First-principles data

HSE06 on r2SCAN geometries gives a Ga atom (bonded to 4 O; 3.53 Å from the defect) at an O vacancy (charge +2; the missing O was bonded to 2 Ga and 1 Zn; nearest metals Ga at 1.8 Å, Zn at 2.4 Å, Ga at 2.5 Å, Ga at 3.2 Å and Ga at 3.5 Å) in amorphous gallium-zinc oxide (5:1 Ga:Zn) (remark: such values missed their lab check; a learned potential made the glass) a ⁷¹Ga NMR quadrupolar coupling parameter C_Q of 11.7 MHz.